{"compound": "amorphous indium gallium oxide (In:Ga = 1:5 in atomic ratio) with interstitial hydrogen", "system": "180-atom sample no. 8", "method": "HISS + transition-state theory with r²SCAN prefactors", "remark": "a learned potential made the glass; the activation energy is too high, to judge by measurements", "log10 of the defect's diffusivity in cm²/s (charge +1, at 100 °C)": -17.6, "log10 of the defect's diffusivity in cm²/s (charge +1, at 200 °C)": -13.9, "log10 of the defect's diffusivity in cm²/s (charge +1, at 300 °C)": -11.6, "log10 of the defect's diffusivity in cm²/s (charge +1, at 400 °C)": -9.9}
{"compound": "vacant O site in amorphous Ga–Zn oxide (Ga:Zn = 2:1)", "system": "168-atom sample no. 6", "method": "DD-PBE0 + transition-state theory with r²SCAN prefactors", "remark": "a learned potential made the glass; not checked against measurements; the highest saddle's energy is only estimated", "log10 of the defect's diffusivity in cm²/s (at 100 °C, Fermi level at the conduction band minimum, with trapping at charge 0)": -49.6, "log10 of the defect's diffusivity in cm²/s (at 200 °C, Fermi level at the conduction band minimum, with trapping at charge 0)": -39.3, "log10 of the defect's diffusivity in cm²/s (at 300 °C, Fermi level at the conduction band minimum, with trapping at charge 0)": -32.6, "log10 of the defect's diffusivity in cm²/s (at 400 °C, Fermi level at the conduction band minimum, with trapping at charge 0)": -27.9}
{"compound": "an O vacancy in amorphous InGaZnO4 (cooled at 3 K/ps)", "system": "mean over samples", "method": "HISS + transition-state theory with r²SCAN prefactors", "remark": "a learned potential made the glass; not checked against measurements", "log10 of the defect's diffusivity in cm²/s (at 100 °C, Fermi level at the conduction band minimum, with trapping at charge 0)": -26.6, "log10 of the defect's diffusivity in cm²/s (at 200 °C, Fermi level at the conduction band minimum, with trapping at charge 0)": -21.0, "log10 of the defect's diffusivity in cm²/s (at 300 °C, Fermi level at the conduction band minimum, with trapping at charge 0)": -17.4, "log10 of the defect's diffusivity in cm²/s (at 400 °C, Fermi level at the conduction band minimum, with trapping at charge 0)": -14.9}
{"compound": "V_O defect in amorphous In-Ga-Zn oxide, In/Ga/Zn = 1/2/1", "system": "171-atom sample no. 6", "method": "r²SCAN + transition-state theory", "remark": "a learned potential made the glass; not checked against measurements", "log10 of the defect's diffusivity in cm²/s (charge +2, at 100 °C)": -19.7, "log10 of the defect's diffusivity in cm²/s (charge +2, at 200 °C)": -15.9, "log10 of the defect's diffusivity in cm²/s (charge +2, at 300 °C)": -13.5, "log10 of the defect's diffusivity in cm²/s (charge +2, at 400 °C)": -11.8}
{"compound": "V_O defect in amorphous In-Ga-Zn oxide, In/Ga/Zn = 1/4/1", "system": "174-atom sample no. 3", "method": "DD-PBE0 + transition-state theory with r²SCAN prefactors", "remark": "a learned potential made the glass; not checked against measurements", "log10 of the defect's diffusivity in cm²/s (at 100 °C, Fermi level at the conduction band minimum, with trapping at charge 0)": -37.6, "log10 of the defect's diffusivity in cm²/s (at 200 °C, Fermi level at the conduction band minimum, with trapping at charge 0)": -29.8, "log10 of the defect's diffusivity in cm²/s (at 300 °C, Fermi level at the conduction band minimum, with trapping at charge 0)": -24.7, "log10 of the defect's diffusivity in cm²/s (at 400 °C, Fermi level at the conduction band minimum, with trapping at charge 0)": -21.1}
{"compound": "interstitial H in amorphous In-Ga-Zn oxide (In:Ga:Zn = 1:3:6)", "system": "154-atom sample no. 4", "method": "HSE06 + transition-state theory with r²SCAN prefactors", "remark": "a learned potential made the glass; the activation energy is too high, to judge by measurements", "log10 of the defect's diffusivity in cm²/s (at 100 °C, Fermi level at the conduction band minimum, with trapping at charge -1)": -18.6, "log10 of the defect's diffusivity in cm²/s (at 200 °C, Fermi level at the conduction band minimum, with trapping at charge -1)": -14.7, "log10 of the defect's diffusivity in cm²/s (at 300 °C, Fermi level at the conduction band minimum, with trapping at charge -1)": -12.2, "log10 of the defect's diffusivity in cm²/s (at 400 °C, Fermi level at the conduction band minimum, with trapping at charge -1)": -10.4}
{"compound": "vacant O site in amorphous In–Ga oxide (In:Ga = 1:2)", "system": "180-atom sample no. 8", "method": "HSE06 (relaxed in HSE06) + transition-state theory with r²SCAN prefactors", "remark": "a learned potential made the glass; not checked against measurements; corrected for the glass's own relaxation; a lower path may be missing", "log10 of the defect's diffusivity in cm²/s (charge +2, at 100 °C)": -28.0, "log10 of the defect's diffusivity in cm²/s (charge +2, at 200 °C)": -22.1, "log10 of the defect's diffusivity in cm²/s (charge +2, at 300 °C)": -18.2, "log10 of the defect's diffusivity in cm²/s (charge +2, at 400 °C)": -15.5}
{"compound": "V_O defect in amorphous In-Ga-Zn oxide, In/Ga/Zn = 3/1/1", "system": "168-atom sample no. 3", "method": "r²SCAN + transition-state theory", "remark": "a learned potential made the glass; not checked against measurements", "log10 of the defect's diffusivity in cm²/s (at 100 °C, Fermi level at the conduction band minimum, with trapping at charge 0)": -19.0, "log10 of the defect's diffusivity in cm²/s (at 200 °C, Fermi level at the conduction band minimum, with trapping at charge 0)": -15.5, "log10 of the defect's diffusivity in cm²/s (at 300 °C, Fermi level at the conduction band minimum, with trapping at charge 0)": -13.3, "log10 of the defect's diffusivity in cm²/s (at 400 °C, Fermi level at the conduction band minimum, with trapping at charge 0)": -11.7}
{"compound": "V_O defect in amorphous In-Ga-Zn oxide, In/Ga/Zn = 5/1/6", "system": "162-atom sample no. 7", "method": "HISS + transition-state theory with r²SCAN prefactors", "remark": "a learned potential made the glass; not checked against measurements; the highest saddle's energy is only estimated; corrected for the glass's own relaxation", "log10 of the defect's diffusivity in cm²/s (charge +2, at 100 °C)": -20.7, "log10 of the defect's diffusivity in cm²/s (charge +2, at 200 °C)": -16.8, "log10 of the defect's diffusivity in cm²/s (charge +2, at 300 °C)": -14.3, "log10 of the defect's diffusivity in cm²/s (charge +2, at 400 °C)": -12.4}
{"compound": "vacant O site in amorphous In–Zn oxide (In:Zn = 2:1)", "system": "168-atom sample no. 1", "method": "HSE06 (relaxed in HSE06) + transition-state theory with r²SCAN prefactors", "remark": "a learned potential made the glass; not checked against measurements", "log10 of the defect's diffusivity in cm²/s (charge +2, at 100 °C)": -11.9, "log10 of the defect's diffusivity in cm²/s (charge +2, at 200 °C)": -9.4, "log10 of the defect's diffusivity in cm²/s (charge +2, at 300 °C)": -7.8, "log10 of the defect's diffusivity in cm²/s (charge +2, at 400 °C)": -6.8}
{"compound": "vacant O site in amorphous Ga–Zn oxide (Ga:Zn = 1:1)", "system": "162-atom sample no. 2", "method": "r²SCAN + transition-state theory", "remark": "a learned potential made the glass; not checked against measurements; corrected for the glass's own relaxation", "log10 of the defect's diffusivity in cm²/s (charge +2, at 100 °C)": -24.5, "log10 of the defect's diffusivity in cm²/s (charge +2, at 200 °C)": -19.7, "log10 of the defect's diffusivity in cm²/s (charge +2, at 300 °C)": -16.7, "log10 of the defect's diffusivity in cm²/s (charge +2, at 400 °C)": -14.6}
{"compound": "a-In-Ga-Zn-O (In:Ga:Zn = 2:2:1) containing an H_i defect", "system": "mean over samples", "method": "HSE06 (relaxed in HSE06) + transition-state theory with r²SCAN prefactors", "remark": "a learned potential made the glass; the activation energy is too high, to judge by measurements", "log10 of the defect's diffusivity in cm²/s (at 100 °C, Fermi level at the conduction band minimum, with trapping at charge -1)": -18.4, "log10 of the defect's diffusivity in cm²/s (at 200 °C, Fermi level at the conduction band minimum, with trapping at charge -1)": -14.8, "log10 of the defect's diffusivity in cm²/s (at 300 °C, Fermi level at the conduction band minimum, with trapping at charge -1)": -12.4, "log10 of the defect's diffusivity in cm²/s (at 400 °C, Fermi level at the conduction band minimum, with trapping at charge -1)": -10.8}
{"compound": "V_O defect in amorphous In-Ga-Zn oxide, In/Ga/Zn = 3/2/1", "system": "174-atom sample no. 7", "method": "HSE06 + transition-state theory with r²SCAN prefactors", "remark": "a learned potential made the glass; not checked against measurements", "log10 of the defect's diffusivity in cm²/s (at 100 °C, Fermi level at the conduction band minimum, with trapping at charge 0)": -16.4, "log10 of the defect's diffusivity in cm²/s (at 200 °C, Fermi level at the conduction band minimum, with trapping at charge 0)": -13.3, "log10 of the defect's diffusivity in cm²/s (at 300 °C, Fermi level at the conduction band minimum, with trapping at charge 0)": -11.3, "log10 of the defect's diffusivity in cm²/s (at 400 °C, Fermi level at the conduction band minimum, with trapping at charge 0)": -10.0}
{"compound": "amorphous indium zinc oxide (In:Zn = 1:2 in atomic ratio) with interstitial hydrogen", "system": "156-atom sample no. 5", "method": "HISS + transition-state theory with r²SCAN prefactors", "remark": "a learned potential made the glass; the activation energy is too high, to judge by measurements", "log10 of the defect's diffusivity in cm²/s (charge +1, at 100 °C)": -19.6, "log10 of the defect's diffusivity in cm²/s (charge +1, at 200 °C)": -15.6, "log10 of the defect's diffusivity in cm²/s (charge +1, at 300 °C)": -13.0, "log10 of the defect's diffusivity in cm²/s (charge +1, at 400 °C)": -11.1}
{"compound": "a-In-Ga-Zn-O (In:Ga:Zn = 2:3:1) containing an H_i defect", "system": "mean over samples", "method": "HISS + transition-state theory with r²SCAN prefactors", "remark": "a learned potential made the glass; the activation energy is too high, to judge by measurements", "log10 of the defect's diffusivity in cm²/s (charge +1, at 100 °C)": -20.8, "log10 of the defect's diffusivity in cm²/s (charge +1, at 200 °C)": -16.7, "log10 of the defect's diffusivity in cm²/s (charge +1, at 300 °C)": -14.0, "log10 of the defect's diffusivity in cm²/s (charge +1, at 400 °C)": -12.1}
{"compound": "missing oxygen atom in the amorphous In2O3 network", "system": "mean over samples", "method": "DD-PBE0 + transition-state theory with r²SCAN prefactors", "remark": "a learned potential made the glass; not checked against measurements", "log10 of the defect's diffusivity in cm²/s (charge +2, at 100 °C)": -16.6, "log10 of the defect's diffusivity in cm²/s (charge +2, at 200 °C)": -13.4, "log10 of the defect's diffusivity in cm²/s (charge +2, at 300 °C)": -11.3, "log10 of the defect's diffusivity in cm²/s (charge +2, at 400 °C)": -9.8}